DFT results

1. otherwise clean Si(001)-2×1, strained by −1.5% in its plane, reaction H* + H* → H2(g) (recombinative desorption) at the two atoms of one dimer (Si-H and Si-H), 2.29 nm² cell: transition-state theory on r2SCAN+rVV10 (remark: this method missed its lab check on barriers) base-10 logarithm of the barrier-crossing rate constant in s⁻¹ at 400 °C -4.5, base-10 logarithm of the barrier-crossing rate constant in s⁻¹ at 600 °C -0.3, base-10 logarithm of the barrier-crossing rate constant in s⁻¹ at 800 °C 2.3, base-10 logarithm of the barrier-crossing rate constant in s⁻¹ at 1000 °C 4.0